Computed values

a free-standing (-101) film of 8 cation layers cut from monoclinic (P21/c) HfO2, with 4 H2O taken up on each face per 35 Å² cell; r2SCAN+rVV10 (remark: not checked against measurements; some molecules are loosely bound and turn easily; sensitive to the arrangement of H; the k-mesh can miss a band edge); electron affinity (from the bulk band edge, mean of both faces): 2.39 eV